Computed values

## rock-salt GaN
GFN1-xTB (tight binding) results
bulk modulus: 119 GPa
measured: bulk modulus = 208 GPa (NaCl type, bulk material, high-pressure phase, high-pressure X-ray diffraction)

## B2NP (P-6m2)
rVV10 results
bulk modulus: 88 GPa

## Al4TeSe2S (R3m)
LDA results
bulk modulus: 33 GPa

## Co2PtCuAl2 (P-4m2)
EAM (force field) results
remark: doubtful: it relaxed to a cell whose proportions differ from the given one's by over 8%
bulk modulus: 106 GPa

## ordered Sn0.5Si0.5O2 (I41md)
PBEsol results
bulk modulus: 215 GPa

## Y3GaAl4O12 (R3)
SevenNet-l3i5 (machine-learned potential) results
bulk modulus: 161 GPa

## TiCr2NbO8 (Cmmm)
PET-OMat-S (machine-learned potential) results
bulk modulus: 201 GPa

## ordered Sn0.0625Ge0.0625Si0.875 (P-4m2)
GFN1-xTB (tight binding) results
bulk modulus: 82 GPa

## TaVC2 (P-6m2)
PET-OMat-S (machine-learned potential) results
bulk modulus: 232 GPa

## SC16 AlAs
PBE+D3(BJ) results
bulk modulus: 71 GPa
measured: AlAs (zincblende, F-43m): bulk modulus = 77 GPa

## CsYAg8 (C2/m)
PET-OMat-S (machine-learned potential) results
bulk modulus: 13 GPa

## CaZn3O4 (P3m1)
SevenNet-l3i5 (machine-learned potential) results
bulk modulus: 108 GPa